Crystal; Space group; Method; Remark; Mixing enthalpy with respect to I-4 K2TiWN4 and I-4 Na2TiWN4 [meV/atom]
tetragonal KNaTiWN4; I-4; DFT (LDA); doubtful: it includes the strain energy of another functional's geometry; 19.13